{"compound": "MoSSe", "space_group": "P-3m1", "system": "sheet, 2 layers", "method": "LDA", "ionization energy [eV]": 4.73}
{"compound": "LiAg", "system": "(110)-cut slab, film thickness ~11 Å", "method": "PBEsol", "DOS near EF (about ±0.2 eV) [states/eV per atom]": 0.309}
{"compound": "GaTe", "system": "Bi substituting for Te in a sheet, 1 in 18", "method": "rSCAN", "largest local spin magnetic moment μ_spin [μB]": 0.144}
{"compound": "HfZrSi2C4", "space_group": "Cm", "method": "AM05", "remark": "doubtful: it includes the strain energy of another functional's geometry", "formation energy referenced to the Cm phases of HfSiC₂ and ZrSiC₂ [meV/atom]": -3.085}
{"compound": "LaNi₂Si₂", "system": "(100)-cut slab, thickness: approx. 8 Å, indexing: ordered cell, substitution: Sr for outermost La", "method": "PBE", "calculated VBM–CBM gap [eV]": 0.00}
{"compound": "MgLiP", "space_group": "P-62m", "system": "(10-10) surface, 17.0 Å film", "method": "PBE", "calculated smallest direct gap [eV]": 0.859}
{"compound": "hexagonal-diamond Ge(101̄0)", "space_group": "P6₃/mmc, no. 194", "system": "H-passivated thin film, t = 17.3 Å", "method": "PBE", "ionization energy [eV]": 4.15}
{"compound": "ordered InTe₀.₂₅S₀.₇₅", "system": "2D sheet", "method": "CHGNet 0.3.0 (machine-learned potential)", "ΔE_mix vs. isostructural 2D InTe and 2D InS [meV/atom]": 5.764}
{"compound": "hexagonal WSi₂", "space_group": "P6₄22, no. 181", "method": "HSE06", "calculated VBM–CBM gap [eV]": 0.49, "expt.": "WSi2 (hexagonal, P6222): band gap 0.4 eV (film, resistivity vs temperature)"}
{"compound": "Pb5S4Te", "space_group": "C2/m", "system": "neutral Pb vacancy (site 2 of 3), 30-atom cell", "method": "PBE", "mean radial displacement of the defect's first coordination shell (positive outward) [angstrom]": 0.160, "maximum host-atom displacement Δr_max [angstrom]": 0.188}
{"compound": "ordered Sn₀.₅Si₀.₅O₂", "space_group": "I4₁/amd, no. 141", "method": "SevenNet-0 (machine-learned potential)", "cell volume per atom [Å^3/atom]": 11.1}
{"compound": "TiHf₂NbO₈", "space_group": "C2/m, no. 12", "method": "r2SCAN", "heat of formation [eV atom⁻¹]": -3.37}
{"compound": "Ti₂CrN₃(001)", "space_group": "Immm, no. 71", "system": "8.8 Å thick film", "method": "PBEsol", "mean nearest-neighbour distance [angstrom]": 2.015, "geometric slab thickness excluding atomic radii [angstrom]": 7.310, "closest atom–atom distance [angstrom]": 1.967}
{"compound": "2H-AlP", "method": "LDA", "calculated VBM–CBM gap [eV]": 1.88, "expt.": "AlP (zincblende, F-43m): band gap 2.4 eV (indirect)"}
{"compound": "ordered HfNi₄As₀.₅P₁.₅", "space_group": "Amm2, no. 38", "method": "revTPSS", "remark": "doubtful: it includes the strain energy of another functional's geometry", "formation energy referenced to the P42/mnm phases of HfNi₄As₂ and HfNi₄P₂ [meV/atom]": 3.388}
{"compound": "LaCu₂Sn₂(100)", "space_group": "P4/nmm, no. 129", "system": "4.5 Å thick film", "method": "PBE+D3(BJ)", "remark": "doubtful: it includes the strain energy of another functional's geometry", "surface energy per unit area [J/m2]": 1.18}
{"compound": "Sc₂InN₃(001)", "space_group": "Immm, no. 71", "system": "19.4 Å thick film", "method": "PBE", "calculated smallest direct gap [eV]": 0.551}
{"compound": "KNaSe", "space_group": "F-43m", "system": "(110) surface, 7.7 Å film", "method": "HSE06@PBE", "calculated VBM–CBM gap [eV]": 2.59}
{"compound": "HfSnSO₃", "space_group": "Cm, no. 8", "method": "PBE", "electron effective mass m* [m_0]": 0.34}
{"compound": "CoNiAl₂", "system": "(110)-cut slab, t ≈ 10 Å, outermost Al atoms replaced with In", "method": "r2SCAN", "DOS near EF (about ±0.2 eV) [states/eV per atom]": 0.481}
{"compound": "ordered AlAs₀.₂₅P₀.₇₅", "space_group": "P4̄3m, no. 215", "method": "PBE", "HV (empirical estimate) [GPa]": 6.832, "longitudinal sound speed in the polycrystalline material [km/s]": 7.225, "transverse wave speed cT in a polycrystalline solid [km/s]": 4.121, "Debye temperature from elastic wave velocities [K]": 490.5}
{"compound": "ordered In₀.₂₅Ga₀.₇₅Se", "space_group": "Cm, no. 8", "system": "2D sheet, 1-layer", "method": "HSE06@PBE", "remark": "doubtful", "EA [eV]": 3.64}
{"compound": "Ti₂HfCN₂", "space_group": "I4/mmm, no. 139", "method": "MACE-MPA-0 (machine-learned potential)", "bulk modulus B [GPa]": 270}
{"compound": "CdHg₂Zn₃Se₃Te₃", "space_group": "P31m, no. 157", "method": "Stillinger-Weber (force field)", "arithmetic mean of the Voigt and Reuss shear moduli [GPa]": 20.74, "E_VRH [GPa]": 55.35, "maximum zone-centre phonon frequency ω_max of the modelled cell [cm⁻¹]": 304.5, "formation energy referenced to the P3m1 phases of HgZnSeTe and CdZnSeTe [meV/atom]": 0.162, "VRH Poisson's ratio": 0.334, "longitudinal sound speed in the polycrystalline material [km/s]": 3.544}
{"compound": "LaTaO4", "space_group": "Cmc21", "system": "P substituting for O (site 3 of 4), 1 in 16", "method": "PBEsol", "remark": "doubtful: it includes the strain energy of another functional's geometry", "substitution energy E_sub [eV]": 7.00}
{"compound": "C54 TiGe₂(001)", "space_group": "Fddd, no. 70", "system": "10.9 Å thick film", "method": "PBEsol", "DOS near EF (about ±0.2 eV) [states/eV per atom]": 0.717}
{"compound": "PtCuAl₄", "space_group": "I422, no. 97", "method": "PBEsol", "DOS near EF (about ±0.4 eV) [states/eV per atom]": 0.379}
{"compound": "ordered GaTe₀.₅Se₀.₅", "space_group": "R3m, no. 160", "system": "2D sheet, 4 layers thick", "method": "r2SCAN+D3(BJ)", "remark": "doubtful", "EA [eV]": 3.66}
{"compound": "AlNbN₂Br₂", "space_group": "Pm, no. 6", "system": "2D sheet, 1-layer", "method": "LDA", "calculated VBM–CBM gap [eV]": 1.01}
{"compound": "L12 AuCu₃(111)", "space_group": "Pm3̄m, no. 221", "system": "8.6 Å thick film", "method": "MACE-MPA-0 (machine-learned potential)", "surface energy per unit area [J/m2]": 0.99}
{"compound": "Hf₂Ge", "space_group": "I4/mcm, no. 140", "system": "-2% biaxial strain in the (001) plane", "method": "PBE", "cell length a [angstrom]": 6.499, "c-axis length [angstrom]": 5.378, "expt.": "unstrained Hf2Ge (CuAl2 type, I4/mcm): a = 6.58, c = 5.37 Å"}
{"compound": "PdAu", "system": "(11-20) film, about 8 Å thick ({110} on the underlying cubic axes)", "method": "PBEsol", "E_vac − EF [eV]": 5.16}